Calculated properties

Calculations on a dangling bond on an N atom bonded to three Ga, near Si<sub>3</sub>N<sub>4</sub>/polar-GaN interfaces (1.0 Å into the GaN from interface 2, the N face, (000-1), of GaN against Si3N4, total charge 0, reaction: among the atoms of N• + H2, a step that breaks N-Si and forms N-H and Si-N) with HISS (remark: one path at one site in one model; the dangling bond's spin starts on another atom; not checked against measurements) yield an initial-state energy on the reaction path, measured from the bare neutral dangling bond and isolated H<sub>2</sub> of -0.37 eV and a reaction energy for infinitely separated reactants and products of 0.15 eV.
Calculations on the gas-phase dissociative ionization e⁻ + CH2NH2 → CH2=NH⁺ + H + 2 e⁻ (parent molecule: aminomethyl radical) with ωB97M-V//ωB97X-D3(BJ) (remark: not checked against measurements) yield a thermodynamic threshold energy at 0 K of 11.43 eV.
Calculations on gaseous RuBr3⁺ (triplet, cation of: ruthenium tribromide) with PBE0-D3(BJ)//ωB97X-D3(BJ) (remark: a ground state's spin is unsure) yield a quintet-state electronic energy with respect to the triplet state of -0.02 eV.
With ωB97X-D3(BJ), we obtain for gaseous SnH3(SiH3)⁻ (doublet, anion of: trihydrido(silyl)tin) (remark: the ion is at best metastable) a largest hydrogen–tin–silicon bond angle of 153 deg.
Calculations on Si migration by the vacancy mechanism in MoN [Pnma] (on Mo's site, paired with a vacancy of Mo, axes b < c < a) with optB86b-vdW on r2SCAN geometries (remark: not checked against measurements; the perfect host can distort, which makes this less sure; a structure wasn't relaxed in its final electronic state; activation energies built on it missed their lab check) yield an activation energy for migration in the [010] direction of 3.38 eV, an upper bound on the migration barrier for three-dimensional diffusion of 3.61 eV and a peak energy of the highest impurity–vacancy exchange step, measured from the most strongly bound impurity–vacancy pair of 3.38 eV.
With ωB97M-V/SMD//B3LYP-D4, we obtain for Si–N bond cleavage in the silicon nitride cluster model Si(NH<sub>2</sub>)<sub>3</sub>-NHSiH<sub>3</sub> by two HF molecules in aqueous solution (3 additional explicit water molecules, 1 M preassociated etchant, associative pathway) (remark: this method missed its lab check; the change with temperature is unreliable; probably overstates the barrier, as another protonated group would leave first; ωB97M-V's Si-N barriers are far below those from measured etch rates) an activation free energy at 80 °C (largest rise from the reactants or any earlier minimum) of 47.9 kJ mol⁻¹ and a log₁₀(k<sub>TST</sub>/s⁻¹) per bond (80 °C, [preassociated etchant] = 1 M) of 5.8.
Calculations on the gas-phase ion-pair formation e⁻ + InH3(py) → InH2(py)⁺ + H⁻ + e⁻ (py: pyridine) with r2SCAN-D4//ωB97X-D3(BJ) (remark: not checked against measurements) yield a thermodynamic threshold energy at 0 K of 7.65 eV.
With HSE06 on r2SCAN geometries, we obtain for an In atom (bonded to 6 O; 3.37 Å from the defect) at interstitial H (charge -1; as a hydroxyl; nearest metals Zn at 2.5 Å, In at 2.7 Å, In at 2.9 Å, Zn at 3.0 Å and In at 3.4 Å) in amorphous InGaZnO4 of low density (5.24 g/cm³) (remark: such values missed their lab check, which had only other elements; a learned potential made the glass; the structure isn't a minimum in HSE06; it may ionize in a larger cell; metals trap two of the electrons, and in HSE06 such forms are almost never as stable as charge +1) a ¹¹⁵In C_Q of 248 MHz.
With HSE06 on r2SCAN geometries, we obtain for an O atom (bonded to 2 In and 1 Ga; 3.96 Å from the defect) at interstitial H (charge -1; as H on metal; nearest metals Ga at 1.7 Å, In at 2.1 Å, In at 2.4 Å, Zn at 2.8 Å and In at 3.0 Å) in amorphous In-Ga-Zn-O (In:Ga:Zn = 1:2:1) (remark: such values missed their lab check; a learned potential made the glass; usually not the lowest form at this charge; includes a lasting rearrangement of the glass) a ¹⁷O quadrupolar coupling constant C_Q of 5.80 MHz.
Calculations on Si-Si scission by F⁻(aq) (Si model cluster: Si(SiH<sub>3</sub>)<sub>2</sub>(OH)-SiH<sub>3</sub>) (extra explicit waters: 6, etchant: 1 M, mechanism: associative) with ωB97M-V/C-PCM//B3LYP-D4 (remark: this method missed its lab check; the change with temperature is unreliable; rough, as its top isn't a saddle) yield a decadic logarithm of the Eyring–Polanyi rate per bond in s⁻¹ at 80 °C with etchant at 1 mol dm⁻³ of 2.9.
Calculations on SiH<sub>4</sub> on α-cristobalite SiO<sub>2</sub> (101) with 4.9 F per square nanometre (0.61 intact molecules per nm²) with ωB97M-V//r2SCAN+rVV10 (remark: not checked against measurements) yield an E<sub>ads</sub> (negative for stable adsorption) of -0.22 eV.
Calculations on Mo(CO)6 on Si-terminated h-MoSi2(10-11) with detailed balance with unit sticking on r2SCAN+rVV10//rev-vdW-DF2 (remark: the same calculation in rev-vdW-DF2 missed its lab check on binding energies) yield a lg(k<sub>des</sub>/s⁻¹) at T = 200 °C of 12.2, a lg(k<sub>des</sub>/s⁻¹) at T = 300 °C of 12.8 and a lg(k<sub>des</sub>/s⁻¹) at T = 400 °C of 13.2.
With ωB97M-V/SMD//B3LYP-D4 with 12 explicit outer waters and a learned potential's vibrations, we obtain for the aqueous conversion of [CdCl2(H2O)4] (octahedral, singlet) to [CdCl2(H2O)3] (trigonal bipyramidal, singlet) (balanced by liquid water) (remark: not checked against measurements; unsure by about 10 kJ/mol) a standard-state Gibbs free energy change (25 °C) of 8.0 kJ mol⁻¹.
Calculations on an In-for-C substitution (In<sub>C</sub>) in 3C-silicon carbide [F-43m] (q = +2, 2S = 3, no scattering by free electrons or holes) with r2SCAN + T-matrix and Boltzmann transport (remark: this method missed its lab check on dopants that give free carriers; the defect's scattering is probably a little low; leaves out scattering by the defect's spin or reorientation; may not be converged in the phonon mesh; rough, as it's largely extrapolated to long waves) yield a κ<sub>ph</sub> (T = 300 K, n<sub>def</sub> = 1 × 10²¹ cm⁻³) of 53.6 W/m·K.
Calculations on interstitial H neighboring a Li-for-Ga substitution (H<sub>i</sub>–Li<sub>Ga</sub>) in monoclinic gallia (charge -1, at a 4-fold site of Ga, Cs symmetry, local vibrational mode: the 2nd highest of 2, a bend or wag of H across its bond to O) with r²SCAN (remark: may lie within the host's longitudinal optical band) yield a harmonic vibrational wavenumber of 829 1/cm and a vibrational frequency in the harmonic approximation with lithium-6 rather than lithium-7 in the defect centre of 833 1/cm.
Calculations on the reaction O-H* + Ru(EtCp)2 → O-Ru(EtCp)* + EtCpH (Ru(EtCp)2 = bis(ethylcyclopentadienyl)ruthenium) at a full inhibitor layer of aniline (bound by aniline + OH* → C6H6N* + H2O; 2.7 per nm²), less one molecule per cell, on amorphous TiO2 with 4.1 OH per nm² (1.46 nm² cell, gas at 10 Pa) with transition-state theory on HSE06-D3(BJ)//r2SCAN+rVV10 (remark: not checked against measurements; one patch of a glass that a learned potential made; the separated products may be too high; with estimated vibrations) yield an E<sub>A</sub> (Arrhenius) for volatile product desorption at 250 °C of 0.89 eV and a log10 of the desorption rate constant of the gaseous product in s⁻¹ at 250 °C of 9.7.
Calculations on Ta3Be2 [P4/mbm] with RPBE + Boltzmann transport (remark: the same calculation in r2SCAN missed its lab check; the phonons aren't converged; the mean free path is too short for Boltzmann transport to be reliable) yield an electrical resistivity due to phonon scattering at 295 K, current along a of 39.8 micro-ohm cm, a phonon-limited electrical resistivity along c at 295 K of 22.9 micro-ohm cm and a direction-averaged phonon-limited resistivity at 295 K of 31.9 micro-ohm cm.
With PBEsol, we obtain for Si on Mo's site in a stack of monoclinic HfO2(010) between Mo(110) electrodes with 5.6 more O per nm² (in the electrode's outer plane at interface 1, at a site bonded to 9 Mo + 2 O, 9.4×10¹³ per cm²) (remark: one site in one model; includes another atom's leaving its site; another form of the defect shifts it differently; includes a wider rearrangement of the stack; only its sign was checked against measurements) a ΔΦ<sub>e</sub>, positive for increasing effective work function of -0.01 eV.
Calculations on a rearranged form of amorphous HfO2 with F, after adsorbing 1.7 HF per nm² (1.20 nm² cell) with r2SCAN+rVV10 (remark: a rebuilt layer, which a real surface needn't reach; one patch of a glass that a learned potential made) yield a mean Bader charge before the modification, lifted surface O bonded to 2 H of the added atoms of -1.34 e, a mean Bader charge on the modified surface, lifted O bonded to 2 added H of -1.22 e, an average length on the unmodified surface of the back bonds to Hf that stay intact, for surface O later lifted and bonded to 2 added H of 1.982 Å and an O–Hf bond length following modification, averaged over the intact back bonds of raised surface O bonded to 2 added H of 2.243 Å.
With r²SCAN, we obtain for an O atom (bonded to 3 In and 1 Ga at 1.85 to 2.61 Å) in amorphous In-Ga-Zn-O (In:Ga:Zn = 2:1:1) (quenched sample no. 2, free of defects) (remark: such values missed their lab check; a learned potential made the glass) a ¹⁷O quadrupolar coupling constant C_Q of 4.49 MHz and an EFG tensor asymmetry of 0.70.
Calculations on tetragonal HfO<sub>2</sub>:In,Ta (P42/nmc, 3.12% In and 3.12% Ta relative to all cations) (zero stress, one Hf<sub>30</sub>InTaO<sub>64</sub> special quasirandom structure (SQS)) with r2SCAN+rVV10 yield an effective coordination number of O of 3.2 and an average first-shell bond length of O of 2.128 Å.
Calculations on a bilayer of H-WSTe (S-W-Te from the bottom) on MoSe2 sliding from AbA BcB to AbA CaC stacking (atomic planes listed from the bottom, A/B/C for anions, layers strained to share one in-plane unit cell) with LDA (remark: not checked against measurements) yield a lattice const. of 3.272 Å, a change in electrostatic potential difference across the slab (vacuum above minus vacuum below) of 187.8 mV, a switchable P_2D (half the absolute change in vertical dipole per area) of 0.832 pC/m, a sliding barrier (out of AbA BcB stacking) of 25.79 meV per unit cell, a sliding barrier per area (out of AbA BcB stacking) of 2.782 meV/Å² and a sliding energy barrier from AbA CaC stacking of 16.45 meV per unit cell.
Calculations on an O atom (bonded to 1 In, 1 Ga and 2 Zn at 1.85 to 2.32 Å) in amorphous In-Ga-Zn oxide (In:Ga:Zn = 4:1:1) (defect-free, quenched sample 3) with LAK on r2SCAN geometries (remark: such values missed their lab check; a learned potential made the glass) yield a ¹⁷O quadrupolar coupling constant C_Q of -3.06 MHz.
With scalar-relativistic r2SCAN, we obtain for a two-atom system of uncharged N and Pt in free space (lowest electronic state identified) a highest occupied orbital eigenvalue ε<sub>H</sub> at 0.5 Å of -4.96 eV, a highest occupied orbital eigenvalue ε<sub>H</sub> at 0.6 Å of -4.46 eV, a highest occupied orbital eigenvalue ε<sub>H</sub> at 0.7 Å of -3.83 eV, a highest occupied orbital eigenvalue ε<sub>H</sub> at 0.8 Å of -3.59 eV, a highest occupied orbital eigenvalue ε<sub>H</sub> at 0.9 Å of -3.51 eV and a highest occupied orbital eigenvalue ε<sub>H</sub> at 1 Å of -3.57 eV.
With optB86b-vdW on r2SCAN geometries, we obtain for Cu on N's site in VN [P-6m2] (rich limits set by the pure elements or spontaneous vacancies, ignoring other compounds) (remark: not checked against measurements) a defect formation energy of dissolved Cu, V-rich chemical potentials, bulk Cu reference of 5.95 eV and a defect formation energy of dissolved Cu, N-rich chemical potentials, bulk Cu reference of 8.69 eV.
With scalar-relativistic Hartree-Fock, we obtain for an isolated pair of neutral Sc and Sn atoms (lowest electronic state found, spin-unrestricted) (remark: unlike r2SCAN's) a net unpaired electron count at an internuclear distance of 0.25 Å of 3, a net unpaired electron count at an internuclear distance of 1.2 Å of 5, a net unpaired electron count at an internuclear distance of 2 Å of 3, a net unpaired electron count at an internuclear distance of 2.2 Å of 3 and a net unpaired electron count at an internuclear distance of 2.4 Å of 3.
With optB88-vdW//r2SCAN+rVV10, we obtain for the reaction [C5H7O2]* + Mo(NMe2)4 → NMe2* + [C5H7O2]Mo(NMe2)3* (Mo(NMe2)4 = tetrakis(dimethylamido)molybdenum) at a full inhibitor layer of acetylacetone (enol) (bound by Hacac + OH* → C5H7O2* + H2O; 3.6 per nm²) on a-Al<sub>2</sub>O<sub>3</sub> slab with 7.2 surface OH per nm² (surface cell area 1.11 nm²) (remark: not checked against measurements; a higher saddle may lie on the way; from a constrained structure, not a true saddle; one patch of a glass that a learned potential made; the slab has a lower form) a TS energy relative to separated reactants of 1.12 eV and a barrier height measured from the adsorbed state of 2.01 eV.
Calculations on a Na-for-Al substitution (Na<sub>Al</sub>) in indium aluminum nitride InAl<sub>7</sub>N<sub>8</sub> [Cm] (chemically ordered alloy, 2a site, 4 N neighbors, mean bond length 1.91 Å) with HSE06 yield a PL band width W(300 K) for electron capture by the -1 state of 0.56 eV.
With r²SCAN, we obtain for intermetallic Li<sub>2</sub>In [Cmcm] (with b the longest axis and c the shortest) a lattice parameter a of 4.738 Å, a lattice constant b of 9.986 Å and a c-axis length of 4.720 Å.
With r²SCAN, we obtain for B-substituted GaN in the layered hexagonal phase, kept flat, with B at 4.17% cation-site occupancy (in-plane cell vectors of the wurtzite phase's (0001) plane scaled by -2% biaxial strain, one special quasi-random Ga<sub>46</sub>B<sub>2</sub>N<sub>48</sub> cell) (remark: not checked against measurements) a lattice parameter a of 3.094 Å and a unit-cell parameter c of 5.690 Å.
With ωB97X-D3(BJ), we obtain for gaseous HfF4(PH3) (name: tetrafluoro(phosphine)hafnium) a largest fluorine–hafnium–phosphorus bond angle of 180 deg.
With RPBE-D3//r2SCAN+rVV10, we obtain for AlMe2Cl adsorbed on amorphous Si2N2O with 1.7 NH2, 3.4 OH and 3.4 NH per nm² (0.85 intact molecules per nm²) (remark: not checked against measurements; one small patch, and a learned potential made the glass; the surface is metastable, as it has a lower form) an E(adsorbate/surface) − E(surface) − ½E([AlMe2Cl]2) of -0.78 eV.